Computed values

[Boltzmann transport with scattering in proportion to the density of states (r2SCAN's bands fitted to HSE06's, with spin-orbit coupling)] CdBe2Se3 (Fdd2), temperature: 900, bands: hse06, doping: 20: Seebeck coefficient at 900 K and an electron concentration of 10²⁰ cm⁻³ with a scattering rate proportional to the density of states = -105 μV/K, Seebeck coefficient at 900 K and a hole concentration of 10²⁰ cm⁻³ (scattering rate proportional to the DOS) = 176 μV/K